GGA-PBEsol predicts that a neutral Ca interstitial in Ca2Ir4ZnP3 (space group P-4m2) (30-atom cell, from the pure elements) has an E_form of 3.5 eV.
r²SCAN gives the (001) surface of NbCoSi (space group P4/nmm) (18.5 Å film) a near-Fermi-level density of states (DOS, window half-width ≈ 0.2 eV) of 0.439 states/eV per atom.